Relaxed structures from a DFT study of Pb on Al's site in Al2O3 (R-3c)

They can include metastable forms and reference structures, such as a clean host or a free molecule. Learned potentials proposed many of the starting structures, and made any amorphous part.

A periodic cell (Al75O114Pb, charge +1), relaxed in HSE06:
190
Lattice="4.7529 10.9763 -4.3267 7.1293 -9.6043 -4.3267 -11.8822 -1.372 -4.3267" pbc="T T T"
O -0.73 -1.486 -11.896
O 1.648 0.115 -11.906
O -0.916 1.373 -11.905
Al -0.003 -0.002 -11.059
Al 0.007 -2.743 -10.571
Al -2.376 1.373 -10.572
Al 2.376 1.372 -10.576
O -1.64 -5.366 -9.729
O -3.826 -4.114 -9.733
O 0.923 -4.116 -9.729
O -1.644 -2.854 -9.736
O 3.104 -2.855 -9.737
O -4.021 -1.261 -9.741
O 0.729 -1.258 -9.739
O 5.479 -1.259 -9.739
O -1.454 0 -9.739
O 3.298 0.001 -9.742
O -4.022 1.26 -9.732
O 0.728 1.26 -9.742
O 5.478 1.261 -9.74
O -1.649 2.855 -9.737
O 3.103 2.856 -9.742
O -3.829 4.109 -9.729
O 0.921 4.114 -9.74
O -1.65 5.374 -9.729
Al -4.76 -5.474 -8.882
Al 0.006 -5.48 -8.881
Al -2.373 -1.372 -8.9
Al 2.378 -1.372 -8.907
Al 7.127 -1.368 -8.9
Al -4.746 2.742 -8.888
Al -0.002 2.743 -8.907
Al 4.752 2.747 -8.907
Al -2.373 6.851 -8.881
Al -4.754 -8.219 -8.391
Al -2.375 -4.117 -8.411
Al 2.373 -4.114 -8.41
Al -4.735 0.005 -8.412
Al -0.005 -0.002 -8.42
Al 4.756 -0.003 -8.42
Al 9.505 0.003 -8.411
Al -2.374 4.118 -8.41
Al 2.377 4.121 -8.42
Al -4.764 8.226 -8.391
O -0.924 -9.606 -7.58
O -3.101 -8.345 -7.58
O -0.73 -6.754 -7.579
O -5.486 -6.747 -7.56
O -3.299 -5.485 -7.569
O 1.454 -5.487 -7.568
O -5.487 -4.232 -7.568
O -0.728 -4.232 -7.57
O 4.015 -4.222 -7.566
O -3.096 -2.637 -7.573
O 1.644 -2.634 -7.573
O 6.401 -2.627 -7.576
O -5.629 -1.402 -7.58
O -0.921 -1.372 -7.574
O 3.834 -1.381 -7.584
O 8.584 -1.362 -7.573
O -3.1 -0.114 -7.576
O 1.652 -0.119 -7.587
O 6.401 -0.111 -7.574
O -5.452 1.495 -7.562
O -0.737 1.486 -7.584
O 4.029 1.49 -7.587
O 8.781 1.486 -7.57
O -3.288 2.75 -7.566
O 1.447 2.745 -7.587
O 6.211 2.741 -7.573
O -5.476 4.004 -7.564
O -0.727 4.009 -7.573
O 4.031 4.011 -7.584
O 8.778 4.004 -7.568
O -7.851 5.597 -7.568
O -3.104 5.6 -7.568
O 1.648 5.599 -7.574
O -5.673 6.855 -7.56
O -0.925 6.862 -7.57
O -3.108 8.125 -7.579
Al 2.376 1.372 -6.798
Al -7.13 -6.863 -6.724
Al -2.377 -6.857 -6.732
Al 2.373 -6.858 -6.724
Al -4.734 -2.765 -6.729
Al -0.008 -2.749 -6.733
Al 4.757 -2.745 -6.736
Al 9.514 -2.716 -6.729
Al -7.065 1.434 -6.68
Al -2.38 1.369 -6.736
Al 7.137 1.368 -6.733
Al -4.75 5.49 -6.724
Al -0.001 5.497 -6.733
Al 4.751 5.493 -6.736
Al -2.374 9.603 -6.732
Al -2.39 -1.384 -6.262
Al 2.374 -1.4 -6.274
Al 7.146 -1.377 -6.262
Al -0.024 2.76 -6.274
Al 4.778 2.757 -6.274
Al 2.372 6.878 -6.262
Al 2.372 -9.598 -6.244
Al -4.757 -5.495 -6.244
Al 0 -5.489 -6.246
Al 4.726 -5.47 -6.244
Al -7.08 -1.385 -6.217
Al -9.52 2.794 -6.217
Al -4.725 2.758 -6.244
Al 7.126 6.829 -6.244
Al -2.378 6.861 -6.246
O 3.185 0.079 -5.478
O 0.852 1.318 -5.478
O 3.091 2.719 -5.478
O 3.102 -8.118 -5.402
O 0.92 -6.86 -5.41
O 5.658 -6.854 -5.4
O -1.65 -5.601 -5.412
O 3.096 -5.599 -5.402
O 7.84 -5.586 -5.378
O -8.776 -4.02 -5.4
O -4.026 -4.01 -5.41
O 0.725 -4.008 -5.405
O 5.473 -4.005 -5.402
O -6.204 -2.757 -5.402
O -1.459 -2.748 -5.415
O 3.296 -2.746 -5.403
O -8.78 -1.473 -5.446
O -4.027 -1.49 -5.406
O 0.724 -1.493 -5.413
O 5.505 -1.51 -5.418
O -6.382 0.119 -5.378
O -1.685 0.104 -5.418
O -8.594 1.366 -5.446
O -3.83 1.379 -5.402
O 5.683 1.374 -5.413
O -6.389 2.643 -5.4
O -1.651 2.635 -5.403
O -4.021 4.234 -5.402
O 0.721 4.235 -5.413
O 5.483 4.228 -5.403
O -1.458 5.492 -5.405
O 3.308 5.523 -5.419
O 5.484 6.743 -5.402
O 0.726 6.753 -5.415
O 3.099 8.348 -5.406
O 0.916 9.608 -5.41
Al 4.742 -8.23 -4.555
Al -2.379 -4.119 -4.573
Al 2.37 -4.121 -4.561
Al -0.09 -0.06 -4.592
Al -9.506 0 -4.559
Al -4.738 -0.001 -4.555
Al 4.85 -0.047 -4.592
Al -2.378 4.124 -4.561
Al 2.368 4.224 -4.592
Al 4.744 8.219 -4.555
Al 2.376 -6.863 -4.084
Al -0.006 -2.762 -4.085
Al 4.746 -2.759 -4.085
Al -4.755 -2.745 -4.084
Al -7.119 1.366 -4.064
Al -2.387 1.385 -4.085
Al -0.014 5.502 -4.085
Al 4.768 5.49 -4.085
Pb 2.376 1.372 -3.93
O -0.777 -1.284 -3.253
O 4.023 -1.243 -3.254
O -0.713 1.254 -3.254
O 3.818 4.106 -3.254
O 1.652 5.431 -3.253
O 1.648 -5.388 -3.24
O -0.926 -4.118 -3.249
O 3.828 -4.12 -3.237
O -3.113 -2.861 -3.246
O 1.643 -2.886 -3.235
O -5.478 -1.261 -3.242
O 1.347 -0.204 -3.203
O -3.299 0.008 -3.242
O -5.477 1.264 -3.233
O 4.255 1.269 -3.203
O -3.106 2.861 -3.237
O 1.526 3.051 -3.203
O -0.945 4.136 -3.235
Al 2.397 -1.459 -2.354
Al -2.405 -1.378 -2.402
Al -0.087 2.769 -2.354
Al -0.036 -0.037 -1.89
O 0.917 -1.393 -1.051
O -1.663 -0.109 -1.075
O 0.737 1.479 -1.119

A periodic cell (Al75O114Pb, net moment 1 μB), relaxed in HSE06:
190
Lattice="4.7529 10.9763 -4.3267 7.1293 -9.6043 -4.3267 -11.8822 -1.372 -4.3267" pbc="T T T"
O -0.732 -1.485 -11.891
O 1.648 0.117 -11.91
O -0.913 1.375 -11.91
Al -0.002 0 -11.058
Al 0.013 -2.741 -10.57
Al -2.373 1.374 -10.573
Al 2.376 1.372 -10.579
O -1.641 -5.362 -9.727
O -3.827 -4.104 -9.724
O 0.923 -4.118 -9.728
O -1.639 -2.851 -9.736
O 3.101 -2.854 -9.74
O -4.009 -1.259 -9.746
O 0.733 -1.257 -9.74
O 5.477 -1.256 -9.742
O -1.45 0.001 -9.742
O 3.297 0.001 -9.747
O -4.013 1.263 -9.732
O 0.728 1.26 -9.747
O 5.475 1.264 -9.74
O -1.646 2.857 -9.74
O 3.103 2.855 -9.747
O -3.828 4.108 -9.729
O 0.921 4.11 -9.74
O -1.652 5.375 -9.728
Al -4.763 -5.468 -8.877
Al 0.006 -5.484 -8.884
Al -2.367 -1.369 -8.897
Al 2.38 -1.368 -8.899
Al 7.122 -1.365 -8.897
Al -4.744 2.739 -8.888
Al 0.001 2.739 -8.899
Al 4.748 2.746 -8.899
Al -2.377 6.853 -8.884
Al -4.751 -8.214 -8.398
Al -2.371 -4.119 -8.411
Al 2.371 -4.111 -8.411
Al -4.737 -0.007 -8.41
Al 0.006 0.002 -8.413
Al 4.748 0.005 -8.413
Al 9.505 0.007 -8.412
Al -2.37 4.118 -8.411
Al 2.374 4.11 -8.413
Al -4.77 8.225 -8.398
O -0.925 -9.607 -7.584
O -3.1 -8.345 -7.584
O -0.729 -6.757 -7.583
O -5.488 -6.748 -7.555
O -3.297 -5.484 -7.564
O 1.455 -5.49 -7.57
O -5.486 -4.239 -7.565
O -0.723 -4.234 -7.572
O 4.006 -4.218 -7.565
O -3.081 -2.642 -7.569
O 1.645 -2.636 -7.575
O 6.4 -2.622 -7.575
O -5.584 -1.439 -7.59
O -0.916 -1.372 -7.576
O 3.838 -1.389 -7.598
O 8.581 -1.346 -7.57
O -3.096 -0.116 -7.575
O 1.657 -0.117 -7.586
O 6.399 -0.107 -7.576
O -5.427 1.504 -7.56
O -0.746 1.487 -7.598
O 4.026 1.494 -7.586
O 8.781 1.491 -7.572
O 1.446 2.74 -7.586
O 6.213 2.743 -7.575
O -3.28 2.755 -7.565
O -5.476 4.006 -7.565
O -0.729 4.009 -7.575
O 4.037 4.019 -7.598
O 8.779 4.005 -7.57
O -7.844 5.601 -7.566
O -3.106 5.601 -7.57
O 1.646 5.596 -7.576
O -5.671 6.854 -7.555
O -0.93 6.86 -7.572
O -3.111 8.126 -7.583
O -7.48 -0.112 -7.54
Al -7.131 -6.863 -6.724
Al -2.376 -6.859 -6.731
Al 2.374 -6.858 -6.724
Al -4.718 -2.776 -6.73
Al -0.002 -2.75 -6.732
Al 4.754 -2.74 -6.735
Al 9.516 -2.697 -6.73
Al -7.052 1.43 -6.692
Al -2.374 1.368 -6.735
Al 2.376 1.372 -6.708
Al 7.135 1.373 -6.732
Al -4.75 5.489 -6.724
Al -0.004 5.493 -6.732
Al 4.748 5.488 -6.736
Al -2.376 9.603 -6.731
Al -2.382 -1.384 -6.257
Al 2.379 -1.384 -6.268
Al 7.142 -1.37 -6.257
Al -0.012 2.748 -6.268
Al 4.761 2.752 -6.268
Al 2.368 6.871 -6.257
Al 2.367 -9.594 -6.243
Al -4.757 -5.501 -6.243
Al -0.001 -5.492 -6.246
Al 4.724 -5.464 -6.246
Al -7.057 -1.38 -6.234
Al -9.535 2.811 -6.234
Al -4.718 2.757 -6.246
Al 7.123 6.823 -6.246
Al -2.38 6.863 -6.246
O -8.779 -1.472 -5.459
O 3.192 0.069 -5.496
O 0.84 1.317 -5.496
O -8.595 1.367 -5.459
O 3.097 2.73 -5.496
O 3.104 -8.117 -5.402
O 0.921 -6.863 -5.413
O 5.657 -6.849 -5.402
O -1.651 -5.605 -5.416
O 3.094 -5.599 -5.402
O 7.835 -5.575 -5.358
O -8.779 -4.024 -5.403
O -4.026 -4.016 -5.409
O 0.723 -4.016 -5.405
O 5.471 -4.001 -5.4
O -6.2 -2.758 -5.401
O -1.463 -2.759 -5.42
O 3.293 -2.748 -5.404
O -4.018 -1.494 -5.398
O 0.714 -1.509 -5.426
O 5.501 -1.505 -5.418
O -6.369 0.118 -5.358
O -1.678 0.105 -5.418
O -3.825 1.378 -5.4
O 5.702 1.374 -5.426
O -6.385 2.642 -5.402
O -1.65 2.638 -5.404
O -4.02 4.236 -5.402
O 5.486 4.226 -5.404
O 0.712 4.252 -5.426
O -1.464 5.498 -5.406
O 3.306 5.517 -5.418
O 5.482 6.739 -5.4
O 0.717 6.763 -5.42
O 3.091 8.343 -5.398
O 0.911 9.611 -5.41
Al 4.746 -8.229 -4.557
Al -2.38 -4.126 -4.57
Al 2.366 -4.121 -4.561
Al -9.506 0 -4.572
Al -0.059 -0.048 -4.601
Al 4.823 -0.027 -4.601
Al -2.377 4.127 -4.561
Al 2.364 4.191 -4.601
Al -4.731 -0.001 -4.55
Al 4.74 8.214 -4.55
Al 2.375 -6.866 -4.084
Al -0.015 -2.755 -4.083
Al 4.744 -2.75 -4.087
Al -4.759 -2.747 -4.085
Al -7.115 1.362 -4.071
Al -2.378 1.382 -4.087
Al -0.003 5.506 -4.083
Al 4.762 5.484 -4.087
Pb 2.376 1.372 -3.752
O -0.831 -1.305 -3.264
O 4.024 -1.249 -3.251
O -0.718 1.256 -3.251
O 3.822 4.109 -3.251
O 1.661 5.489 -3.264
O 1.649 -5.397 -3.238
O -0.93 -4.122 -3.248
O 3.83 -4.121 -3.238
O -3.125 -2.871 -3.243
O 1.639 -2.912 -3.233
O -5.478 -1.263 -3.237
O 1.266 -0.327 -3.214
O -3.305 0.011 -3.239
O -5.477 1.267 -3.228
O -3.108 2.86 -3.238
O 1.46 3.183 -3.214
O -0.966 4.153 -3.233
Al 2.387 -1.469 -2.366
Al -2.423 -1.386 -2.404
Al -0.09 2.783 -2.366
Al -0.044 -0.059 -1.907
O -1.666 -0.112 -1.074
O 0.737 1.478 -1.132
O 0.91 -1.403 -1.031

A periodic cell (Al75O114Pb, charge -1), relaxed in HSE06:
190
Lattice="4.7529 10.9763 -4.3267 7.1293 -9.6043 -4.3267 -11.8822 -1.372 -4.3267" pbc="T T T"
O -0.735 -1.484 -11.886
O 1.648 0.117 -11.911
O -0.913 1.377 -11.911
Al -0.001 0.002 -11.057
Al 0.018 -2.739 -10.569
Al -2.372 1.374 -10.574
Al 2.376 1.372 -10.583
O 3.297 0.001 -9.75
O 0.729 1.26 -9.75
O 3.103 2.855 -9.75
O -1.642 -5.358 -9.726
O -3.829 -4.095 -9.714
O 0.923 -4.119 -9.728
O 3.099 -2.854 -9.743
O -1.634 -2.846 -9.735
O -4 -1.256 -9.75
O 0.735 -1.257 -9.741
O 5.475 -1.255 -9.744
O -1.448 0.001 -9.744
O -4.008 1.265 -9.733
O 5.473 1.265 -9.741
O -1.646 2.859 -9.743
O -3.828 4.107 -9.73
O 0.92 4.108 -9.741
O -1.653 5.376 -9.728
Al -4.765 -5.464 -8.872
Al 0.005 -5.489 -8.887
Al -2.365 -1.366 -8.892
Al 2.38 -1.367 -8.895
Al 7.118 -1.365 -8.892
Al -4.741 2.736 -8.888
Al 0.002 2.737 -8.895
Al 4.745 2.745 -8.895
Al -2.38 6.856 -8.887
Al -4.749 -8.214 -8.406
Al -2.367 -4.122 -8.411
Al 2.369 -4.11 -8.412
Al -4.748 -0.019 -8.402
Al 0.013 0.005 -8.408
Al 4.741 0.009 -8.408
Al 9.505 0.011 -8.411
Al -2.368 4.119 -8.412
Al 2.373 4.102 -8.408
Al -4.772 8.227 -8.406
O -0.926 -9.608 -7.584
O -3.1 -8.346 -7.584
O -5.489 -6.752 -7.551
O -0.728 -6.758 -7.585
O -3.295 -5.483 -7.559
O 1.455 -5.492 -7.573
O -5.486 -4.249 -7.562
O -0.72 -4.237 -7.574
O 3.997 -4.214 -7.563
O -3.065 -2.648 -7.564
O 1.644 -2.639 -7.579
O 6.4 -2.621 -7.573
O -5.538 -1.48 -7.599
O -0.914 -1.371 -7.577
O 3.84 -1.398 -7.611
O 8.577 -1.33 -7.564
O -3.094 -0.117 -7.573
O 1.66 -0.119 -7.589
O 6.396 -0.106 -7.577
O -5.405 1.517 -7.558
O -0.755 1.489 -7.611
O 4.025 1.497 -7.589
O 8.781 1.496 -7.574
O 1.443 2.737 -7.589
O 6.215 2.743 -7.579
O -3.273 2.761 -7.563
O -5.475 4.009 -7.567
O -0.732 4.011 -7.579
O 4.043 4.025 -7.611
O 8.78 4.006 -7.573
O -7.837 5.606 -7.561
O -3.108 5.601 -7.573
O 1.646 5.592 -7.577
O -5.668 6.855 -7.551
O -0.934 6.857 -7.574
O -3.113 8.126 -7.585
O -7.357 -0.118 -7.548
Al -7.131 -6.864 -6.726
Al -2.375 -6.861 -6.731
Al 2.373 -6.858 -6.726
Al -4.701 -2.792 -6.729
Al 0 -2.752 -6.729
Al 4.753 -2.737 -6.735
Al 9.52 -2.675 -6.729
Al -7.044 1.421 -6.707
Al -2.371 1.368 -6.735
Al 7.135 1.376 -6.729
Al -4.75 5.489 -6.725
Al -0.007 5.492 -6.729
Al 4.746 5.485 -6.735
Al -2.378 9.603 -6.73
Al 2.376 1.372 -6.65
Al -7.035 -1.375 -6.252
Al 2.38 -1.376 -6.266
Al -0.006 2.742 -6.266
Al 4.753 2.75 -6.266
Al -9.552 2.828 -6.252
Al 2.362 -9.591 -6.242
Al -4.758 -5.507 -6.242
Al -0.001 -5.494 -6.247
Al 4.722 -5.461 -6.248
Al -2.374 -1.383 -6.25
Al 7.137 -1.365 -6.25
Al -4.715 2.757 -6.248
Al 7.121 6.82 -6.248
Al -2.381 6.864 -6.247
Al 2.365 6.863 -6.25
O -8.775 -1.477 -5.459
O 3.201 0.057 -5.519
O 0.824 1.315 -5.518
O -8.593 1.372 -5.459
O 3.103 2.744 -5.518
O 3.105 -8.117 -5.401
O 0.921 -6.865 -5.417
O 5.656 -6.846 -5.406
O -1.652 -5.607 -5.417
O 3.093 -5.6 -5.403
O -8.782 -4.027 -5.406
O -4.025 -4.023 -5.408
O 0.722 -4.023 -5.406
O 5.469 -3.998 -5.399
O -6.196 -2.76 -5.399
O -1.465 -2.768 -5.423
O 3.29 -2.751 -5.404
O -4.009 -1.498 -5.388
O 0.707 -1.521 -5.439
O 5.495 -1.501 -5.418
O -1.672 0.107 -5.417
O -3.821 1.378 -5.399
O 5.715 1.373 -5.439
O -6.381 2.64 -5.406
O -1.651 2.642 -5.404
O -4.021 4.236 -5.403
O 5.489 4.224 -5.404
O 0.705 4.263 -5.439
O -1.469 5.502 -5.406
O 3.304 5.51 -5.417
O 5.48 6.736 -5.399
O 0.711 6.768 -5.423
O 3.083 8.336 -5.388
O 0.905 9.613 -5.408
O 7.831 -5.566 -5.339
O -6.36 0.116 -5.339
Al 4.75 -8.227 -4.56
Al -2.378 -4.129 -4.565
Al 2.363 -4.123 -4.561
Al -9.506 0 -4.582
Al -0.03 -0.036 -4.604
Al 4.798 -0.007 -4.604
Al -2.377 4.131 -4.561
Al 2.359 4.159 -4.604
Al -4.726 -0.002 -4.545
Al 4.737 8.209 -4.545
Al 2.374 -6.87 -4.085
Al -4.764 -2.75 -4.085
Al -0.02 -2.74 -4.075
Al 4.744 -2.743 -4.088
Al -7.116 1.359 -4.079
Al -2.371 1.379 -4.088
Al 0.012 5.502 -4.075
Al 4.755 5.48 -4.087
Pb 2.376 1.372 -3.608
O -0.89 -1.325 -3.272
O 1.673 5.549 -3.272
O 1.65 -5.407 -3.236
O -0.931 -4.123 -3.246
O 3.833 -4.124 -3.24
O -3.138 -2.883 -3.237
O 1.639 -2.939 -3.231
O -5.478 -1.266 -3.232
O 4.024 -1.252 -3.25
O 1.199 -0.43 -3.221
O -3.314 0.015 -3.235
O -5.48 1.269 -3.224
O -0.721 1.257 -3.25
O -3.112 2.858 -3.24
O 1.404 3.291 -3.221
O 3.825 4.111 -3.249
O -0.988 4.166 -3.231
Al 2.375 -1.471 -2.38
Al -2.445 -1.394 -2.402
Al -0.085 2.794 -2.38
Al -0.051 -0.081 -1.925
O -1.669 -0.115 -1.072
O 0.731 1.477 -1.133
O 0.904 -1.411 -1.012

A periodic cell (Al75O114Pb, charge +1), relaxed in DD-r2SCAN (32.2% exact exchange):
190
Lattice="4.7188 10.8976 -4.2966 7.0782 -9.5354 -4.2966 -11.797 -1.3622 -4.2966" pbc="T T T"
O -0.725 -1.475 -11.814
O 1.636 0.113 -11.825
O -0.909 1.363 -11.824
Al -0.003 -0.002 -10.982
Al 0.007 -2.724 -10.499
Al -2.359 1.363 -10.501
Al 2.359 1.362 -10.504
O -1.628 -5.329 -9.663
O -3.8 -4.085 -9.666
O 0.916 -4.087 -9.663
O -1.632 -2.833 -9.67
O 3.082 -2.834 -9.67
O -3.992 -1.253 -9.675
O 0.724 -1.25 -9.673
O 5.44 -1.25 -9.673
O -1.444 0 -9.673
O 3.273 0.001 -9.675
O -3.992 1.252 -9.665
O 0.723 1.251 -9.675
O 5.438 1.253 -9.673
O -1.637 2.834 -9.67
O 3.081 2.834 -9.675
O -3.803 4.079 -9.662
O 0.914 4.084 -9.673
O -1.638 5.336 -9.663
Al -4.727 -5.435 -8.82
Al 0.006 -5.441 -8.82
Al -2.356 -1.363 -8.838
Al 2.361 -1.363 -8.845
Al 7.076 -1.359 -8.838
Al -4.712 2.722 -8.827
Al -0.002 2.723 -8.845
Al 4.718 2.727 -8.845
Al -2.357 6.801 -8.82
Al -2.358 -4.088 -8.354
Al 2.356 -4.085 -8.354
Al -4.701 0.004 -8.355
Al -0.005 -0.002 -8.363
Al 4.722 -0.003 -8.363
Al 9.437 0.002 -8.354
Al -2.357 4.088 -8.354
Al 2.359 4.091 -8.363
Al -4.72 -8.161 -8.335
Al -4.73 8.166 -8.335
O -0.917 -9.538 -7.528
O -3.08 -8.285 -7.528
O -5.447 -6.699 -7.509
O -0.725 -6.706 -7.528
O -3.275 -5.446 -7.518
O 1.445 -5.449 -7.517
O -5.448 -4.201 -7.517
O -0.723 -4.201 -7.519
O 3.985 -4.191 -7.515
O -3.074 -2.62 -7.521
O 1.632 -2.616 -7.521
O 6.355 -2.609 -7.524
O -5.588 -1.393 -7.529
O -0.913 -1.362 -7.522
O 3.807 -1.371 -7.532
O 8.523 -1.352 -7.521
O -3.078 -0.113 -7.524
O 1.639 -0.117 -7.534
O 6.354 -0.109 -7.522
O -5.413 1.483 -7.51
O -0.732 1.474 -7.532
O 4 1.478 -7.534
O 8.717 1.475 -7.519
O -3.263 2.73 -7.515
O 1.438 2.725 -7.534
O 6.167 2.721 -7.521
O -5.438 3.975 -7.513
O -0.723 3.98 -7.521
O 4.002 3.983 -7.532
O 8.714 3.975 -7.517
O -7.795 5.556 -7.517
O -3.082 5.559 -7.517
O 1.636 5.558 -7.522
O -5.632 6.805 -7.509
O -0.918 6.812 -7.519
O -3.087 8.067 -7.528
Al -7.079 -6.814 -6.678
Al -2.36 -6.808 -6.686
Al 2.356 -6.809 -6.678
Al -4.7 -2.746 -6.683
Al -0.007 -2.729 -6.687
Al 4.723 -2.725 -6.689
Al 9.445 -2.697 -6.683
Al -2.363 1.358 -6.689
Al 2.359 1.362 -6.75
Al 7.085 1.359 -6.687
Al -4.716 5.45 -6.678
Al -0.001 5.457 -6.687
Al 4.716 5.453 -6.689
Al -2.357 9.534 -6.686
Al -7.013 1.422 -6.635
Al 2.355 -9.529 -6.203
Al -4.723 -5.456 -6.203
Al 0 -5.45 -6.204
Al 4.693 -5.431 -6.203
Al -7.029 -1.374 -6.177
Al -2.372 -1.375 -6.22
Al 2.358 -1.389 -6.232
Al 7.094 -1.367 -6.22
Al -4.691 2.737 -6.203
Al -0.023 2.739 -6.232
Al 4.742 2.736 -6.232
Al -9.453 2.773 -6.177
Al -2.361 6.811 -6.204
Al 2.355 6.828 -6.22
Al 7.075 6.78 -6.203
O 3.08 -8.061 -5.366
O 0.912 -6.811 -5.374
O 5.617 -6.806 -5.364
O -1.638 -5.561 -5.376
O 3.074 -5.558 -5.366
O -8.713 -3.992 -5.364
O -3.997 -3.982 -5.373
O 0.72 -3.98 -5.369
O 5.434 -3.978 -5.366
O -6.161 -2.737 -5.366
O -1.449 -2.728 -5.378
O 3.271 -2.727 -5.367
O -8.717 -1.461 -5.411
O -3.998 -1.479 -5.369
O 0.719 -1.482 -5.377
O 5.465 -1.499 -5.382
O -1.672 0.102 -5.382
O 3.16 0.079 -5.437
O 0.847 1.31 -5.437
O -8.534 1.355 -5.411
O -3.803 1.368 -5.366
O 5.641 1.364 -5.377
O -6.344 2.624 -5.364
O -1.638 2.616 -5.367
O 3.07 2.698 -5.437
O -3.992 4.203 -5.366
O 0.716 4.204 -5.377
O 5.443 4.197 -5.367
O -1.448 5.452 -5.369
O 3.284 5.483 -5.382
O 0.72 6.705 -5.378
O 5.445 6.695 -5.366
O 3.077 8.287 -5.369
O 0.909 9.538 -5.373
O 7.784 -5.546 -5.342
O -6.336 0.117 -5.342
Al -0.089 -0.06 -4.561
Al 4.815 -0.047 -4.561
Al 2.351 4.193 -4.561
Al 4.708 -8.172 -4.524
Al -2.362 -4.09 -4.542
Al 2.353 -4.092 -4.53
Al -9.438 0 -4.527
Al -4.704 -0.001 -4.524
Al -2.361 4.094 -4.53
Al 4.71 8.16 -4.524
Al 2.359 -6.814 -4.057
Al -4.722 -2.726 -4.058
Al -0.006 -2.743 -4.059
Al 4.712 -2.739 -4.059
Al -2.369 1.375 -4.059
Al -0.014 5.462 -4.059
Al 4.734 5.45 -4.059
Al -7.067 1.356 -4.038
Pb 2.359 1.362 -3.901
O 1.636 -5.35 -3.218
O -0.919 -4.089 -3.228
O 3.801 -4.09 -3.216
O 1.631 -2.865 -3.214
O -3.092 -2.84 -3.225
O -5.439 -1.253 -3.221
O -0.772 -1.276 -3.232
O 3.992 -1.235 -3.233
O 1.339 -0.201 -3.183
O -3.274 0.007 -3.22
O -0.707 1.246 -3.233
O -5.438 1.255 -3.212
O 4.222 1.26 -3.183
O -3.084 2.839 -3.216
O 1.515 3.026 -3.183
O -0.938 4.106 -3.214
O 3.791 4.075 -3.233
O 1.64 5.393 -3.232
Al -2.388 -1.369 -2.386
Al 2.379 -1.449 -2.339
Al -0.086 2.75 -2.339
Al -0.036 -0.038 -1.88
O -1.65 -0.108 -1.069
O 0.733 1.468 -1.114
O 0.909 -1.383 -1.046
